| compound | space group | theory | result | measured |
|---|---|---|---|---|
| In2Mo4N3 | P-6m2 | r²SCAN | density 9.17 g/cm³; energy above competing phases 172 meV/atom; cohesive energy 4.84 eV/atom; states at Fermi level 0.44 per eV per atom | - |
| Na4BiNb3O12 | R-3 | r²SCAN | density 4.85 g/cm³; energy above competing phases 24 meV/atom; cohesive energy 5.35 eV/atom | - |
| PbS | P-1 | r²SCAN+rVV10 | density 7.47 g/cm³; energy above competing phases 38 meV/atom; cohesive energy 3.72 eV/atom | PbS (Fm-3m): cohesive energy = 137 kcal/mol, or 2.97 eV per atom; PbS (cubic, Fm-3m): density = 7500 kg/m³ (299 K) |
| PdCu4AuSb | I4/mmm | r²SCAN | density 10.98 g/cm³; energy above competing phases 50 meV/atom; cohesive energy 3.75 eV/atom; states at Fermi level 0.29 per eV per atom | - |
| ScSiV | P4/nmm | r²SCAN | density 4.14 g/cm³; energy above competing phases 2 meV/atom; cohesive energy 5.14 eV/atom; states at Fermi level 0.50 per eV per atom | - |
| SSr₃Te₂ | P-3m1 | r²SCAN+rVV10 | density 4.54 g/cm³; energy above competing phases 37 meV/atom; cohesive energy 4.47 eV/atom | - |
| CaHf₇S₁₂ | C2 | r²SCAN | density 6.79 g/cm³; energy above competing phases 48 meV/atom; cohesive energy 5.90 eV/atom; states at Fermi level 0.35 per eV per atom | - |
| β-O₂Te | - | r²SCAN+rVV10 | density 5.71 g/cm³; cohesive energy 3.81 eV/atom | density = 5.91 g/cm³ (tellurite); O2Te (P41212): cohesive energy = 3.57 eV per atom (heats of formation) |
| As₂LuSc | R-3m | r²SCAN | density 7.08 g/cm³; energy above competing phases 6 meV/atom; cohesive energy 5.16 eV/atom; states at Fermi level 0.10 per eV per atom | - |
| CoOs₃Si₄Y₂ | C222 | r²SCAN | density 9.42 g/cm³; energy above competing phases 5 meV/atom; cohesive energy 6.38 eV/atom; states at Fermi level 0.46 per eV per atom | - |
| Lu3HfCo7Ga | R3m | r²SCAN | density 11.14 g/cm³; energy above competing phases 32 meV/atom; cohesive energy 4.87 eV/atom; states at Fermi level 0.56 per eV per atom | - |
| Mg₃N₆Te₂ | R-3 | r²SCAN+rVV10 | density 5.37 g/cm³; energy above competing phases 494 meV/atom; cohesive energy 3.62 eV/atom | - |
| H₂Li₄O₃ | I4/mmm | optB86b-vdW | density 1.69 g/cm³; energy above competing phases 14 meV/atom | - |
| Al₂O₄Sr | P2₁ | r²SCAN | density 3.56 g/cm³; energy above competing phases -7 meV/atom; cohesive energy 6.23 eV/atom | - |
| Ti2InSnC | P3m1 | r²SCAN | density 6.63 g/cm³; energy above competing phases 164 meV/atom; cohesive energy 5.00 eV/atom; states at Fermi level 0.54 per eV per atom | - |
| Ca7MgMn15BeP16 | P1 | r²SCAN | density 3.57 g/cm³; energy above competing phases 14 meV/atom; cohesive energy 4.00 eV/atom | - |
| GeIn₃O₆ | Cmc2₁ | r²SCAN | density 6.58 g/cm³; energy above competing phases 131 meV/atom; cohesive energy 4.48 eV/atom; states at Fermi level 0.10 per eV per atom | - |
| Al₆NiO₁₂Ti | R-3 | r²SCANh | density 4.33 g/cm³; energy above competing phases 41 meV/atom | - |
| NiSr₂ | P-3m1 | r²SCAN+rVV10 | density 3.52 g/cm³; energy above competing phases 10 meV/atom; cohesive energy 2.94 eV/atom; states at Fermi level 0.49 per eV per atom | - |
| Mn4Po3Se | I-42m | r²SCAN | density 6.04 g/cm³; energy above competing phases 11 meV/atom; cohesive energy 3.20 eV/atom | - |
| α-NbPd₃ | - | r²SCAN+rVV10 | density 11.33 g/cm³; energy above competing phases -44 meV/atom; cohesive energy 5.47 eV/atom; states at Fermi level 0.45 per eV per atom | - |
| AgRbSe₄Y₂ | Cmcm | r²SCAN+rVV10 | density 5.26 g/cm³; cohesive energy 4.65 eV/atom | - |
| Cu₂S₃SeSiZn | Cm | r²SCAN | density 4.41 g/cm³; energy above competing phases 10 meV/atom; cohesive energy 3.79 eV/atom | - |
| SrBi2O4 | I4/mmm | r²SCAN | density 7.45 g/cm³; energy above competing phases 77 meV/atom; cohesive energy 4.31 eV/atom | SrBi2O4 (C2/m): density = 7.392 g/cm³ (from XRD lattice parameters) |